According to CCSD(T)//ωB97X-D3(BJ), the gas-phase ion-pair formation e⁻ + AlBr3(NCMe) → AlBr2(NCMe)⁺ + Br⁻ + e⁻ (NCMe: acetonitrile) (remark: not checked against measurements) has a thermodynamic threshold energy at 0 K of 6.93 eV.